Computed values

compound	space group	case	functional	result
BaFeO3	Pm-3m	Y substituting for Ba (Y_{Ba}), 1 of 7 replaced	GGA-PBEsol	a-axis lattice constant 3.860 Å; avg. dopant–NN distance (12 neighbors) 2.614 Å; change in average atomic volume -1.972 %
CaSbO4	P-1	F substituting for O (F_{O}) (site 2 of 4), 1 of 16 replaced	HSE	a-axis lattice constant 5.251 Å; lattice parameter b 5.541 Å; c lattice constant 6.312 Å; mean dopant–nearest-neighbour distance 2.276 Å; change in average atomic volume 1.487 %
Ba2ZnBi2	Cmc21	Se substituting for Bi (Se_{Bi}) (8-fold site), 1 of 12 replaced	r²SCAN	a-axis lattice constant 4.875 Å; lattice parameter b 18.50 Å; c lattice constant 8.547 Å; avg. dopant–NN distance (2 neighbors) 3.336 Å; change in average atomic volume -0.159 %
IrSn	P-3m1	Co substituting for Ir (Co_{Ir}), 1 of 18 replaced	r²SCAN	a-axis lattice constant 3.984 Å; c lattice constant 5.614 Å; avg. dopant–NN distance (8 neighbors) 2.668 Å; change in average atomic volume -0.656 %
W2Mo	Cmcm	-	r²SCAN	a-axis lattice constant 3.169 Å; lattice parameter b 13.44 Å; c lattice constant 4.474 Å; crystallographic density D_x 16.16 g/cm^3; average nearest-neighbor distance ⟨d_NN⟩ 2.741 Å; minimum atomic pair distance r_min 2.741 Å
ZrSnSe4	I-4	Nb substituting for Sn (Nb_{Sn}), 1 of 5 replaced	r²SCAN	a-axis lattice constant 5.977 Å; c lattice constant 11.01 Å; avg. dopant–NN distance (4 neighbors) 2.423 Å; change in average atomic volume -0.562 %
CoAuSn4	-	(10-10) film, about 8 Å thick ({211} on the underlying cubic axes)	GGA-PBEsol	a-axis lattice constant 4.466 Å; lattice parameter b 22.70 Å; average nearest-neighbor distance ⟨d_NN⟩ 2.608 Å; height difference Δz between the highest and lowest atoms 6.792 Å
LaIrSiN	P4/nmm	Ga substituting for Si, 1 in 8	r²SCAN	a-axis lattice constant 4.029 Å; c lattice constant 8.239 Å; mean dopant–nearest-neighbour distance 1.896 Å; change in average atomic volume 0.816 %